compound & case & functional & remark & E$_{def}$,surf [eV] & E(adsorbate in adsorbed geometry) − E(relaxed free adsorbate) [eV] & E$_{int}$ between the deformed adsorbate and surface [eV] & non-local dispersion part of the adsorption energy [eV] \\
\hline
Ru(acac)3 adsorbed on hydroxylated anatase TiO2(001), with 4.7 terminal OH per nm² & 0.39 intact molecules per nm² & r2SCAN+rVV10 & the gap nearly closes, so it's sensitive to the cell and method; the real surface's reconstruction is left out & 0.27 & 0.17 & -1.84 & -0.60 \\